Calculated properties

CdSbO2Cl in P2_1/m by DFT-HSE06 → shortest interatomic distance 1.984 Å
In3AsS3 in Cm by DFT-HSE06 → shortest interatomic distance 2.396 Å
Li2HgHF6 in C2/m by DFT-r2SCAN → shortest interatomic distance 1.133 Å
Ag6Al intermetallic in C2/m by DFT-r2SCAN → shortest interatomic distance 2.826 Å
strontium tin oxide Sr2Sn3O8 in C2/m by DFT-HSE06 → shortest interatomic distance 2.044 Å
In6GaSn2 intermetallic in C2/m by DFT-PBEsol → shortest interatomic distance 3.041 Å
YScMn2CSi2 in Cm by DFT-r2SCAN → shortest interatomic distance 1.827 Å
barium scandium copper telluride BaScCuTe3 in P2_1/m by DFT-HSE06 → shortest interatomic distance 2.673 Å